According to r2SCAN+rVV10, trigonal Ga₂HfF₆ in P3̄m1, trigonal has a formation energy of -3.0 eV per atom.

At the r²SCAN level, orthorhombic LaAu₄Si₂ in Cmmm, orthorhombic shows a resistivity times mean free path along worst axis of 15.3 ×10⁻¹⁶ Ω m².